compound & space group & system & method & remark & result \\
\hline
zinc-blende AlP & F-43m & Sn on Al's site & r2SCAN with HSE06 band edges & a further charge may be stable; this method missed its lab check & highest thermodynamically stable charge state 1 e; minimum stable charge state 0.00 e \\
4H-carborundum & #186 & Au atom occupying a Si lattice site (AuSi), lattice site of multiplicity 2 and Wyckoff letter b, bonded to 4 C, bond lengths averaging 1.89 Å & DD-RSH-CAM & a charge may not be stable & highest thermodynamically stable charge state 2 e \\
zincblende gallium monophosphide & - & F interstitial (F$_{i}$) & r2SCAN with HSE06 band edges & a lower state may be missing & highest thermodynamically stable charge state 1 e; minimum stable charge state -1 e \\
h-boron nitride & #194 & H interstitial (H$_{i}$) & HSE06 hybrid DFT & - & highest thermodynamically stable charge state 1 e; minimum stable charge state -1 e \\
monoclinic diarsenic triselenide & - & Cl interstitial (Cl$_{i}$) & HSE06 hybrid DFT & a lower state may be missing; this method missed its lab check & highest thermodynamically stable charge state 1 e; minimum stable charge state -1 e \\
alpha-quartz silicon(IV) oxide & #154 & Pb atom occupying a Si lattice site (PbSi) & r2SCAN with HSE06 band edges & - & highest thermodynamically stable charge state 1 e; minimum stable charge state -2 e \\
zincblende aluminium arsenide & - & Cd atom occupying an Al lattice site (CdAl) & r2SCAN with HSE06 band edges & a further charge may be stable; this method missed its lab check & highest thermodynamically stable charge state 0.00 e; minimum stable charge state -1 e \\
Ge$_4$Se$_3$S & #2 & Zr atom occupying a Ge lattice site (ZrGe), ordered alloy, Wyckoff position 2i with 1 S and 2 Se neighbors at an average distance of 2.53 Å & DD-RSH-CAM & a lower state may be missing; a further charge may be stable & highest thermodynamically stable charge state 2 e; minimum stable charge state 0.00 e \\